Simulation summary

formula, space group, case, functional, remark, electron affinity [eV], measured
Ba2LaSbO6, C2/m, "(010) surface, 12.1 Å film", rev-vdW-DF2, -, 3.3, -
hexagonal-diamond Ge, -, "(10-10) face, 10.4 Å film with H-terminated surfaces", DFT (PBE), -, 3.4, -
monoclinic Al3Ga3As4Sb2, #8, "(010) face, slab thickness = 12.5 Å", DFT (PBE), -, 4.0, -
trigonal InAl2AsSb2, #156, "(11-20) face, slab thickness = 8.7 Å", DFT (PBE), -, 4.0, -
SnPtSe4, P2/m, "sheet, 1 layer", rev-vdW-DF2, -, 4.9, -
AlN, -, "(10-10) face, slab thickness = 8.1 Å", DFT-LDA, -, 3.4, "AlN (wurtzite, P63mc): electron affinity 1.9 eV (298 K)"
monoclinic Sn2SSe3, #7, "isolated sheet, 1-layer slab", DFT-LDA, doubtful, 5.5, -
SnC, Pnnm, "(001) surface, 3.5 Å film", PW91, -, 4.1, -